Computed values

LDA gives InAl5P4As2 (P3m1) a formation energy from the elements of -0.48 eV atom⁻¹.

r2SCAN gives Ba2AuAs (R-3m) (remark: doubtful) a hole effective mass (harmonic mean over directions) of 1.171 mₑ.

SCAN+rVV10 gives LaNiGe (I41md) (remark: doubtful: it includes the strain energy of another functional's geometry) a formation energy from the elements of -0.79 eV atom⁻¹.

PBEsol gives Mg2SbN (R-3m) (on the lattice of Mg2BiN) a lowest zone-centre optic mode frequency (negative when imaginary) of 42.89 cm-1.

HSE06 predicts that Li2ZnIn2Se4S (Cm) has a calculated min. direct gap of 2.485 eV.

r2SCAN gives MgV2Rh3 (P4/mmm) (on the lattice of MgTi2Rh3) a mean distance to the closest neighbouring atom of 2.635 Å and a V-site bond length averaged over the 8 nearest neighbours of 2.624 Å.

HSE06 gives YSi2TaS8 (I-4m2) a calculated min. direct gap of 1.984 eV and a hole effective mass (harmonic mean over directions) of 0.961 mₑ.

r2SCAN predicts that BaMgAl3 (I-4m2) (-1% uniaxial strain along [100]) has a unit-cell parameter c of 11.82 Å, a density of 3.212 g/cc, a mean distance to the closest neighbouring atom of 2.903 Å, a shortest Ba–X distance (X in the first shell) of 3.522 Å, a distance from Ba to its farthest first-shell neighbor of 3.760 Å and a strain averaged over the two transverse directions of 0.237 %.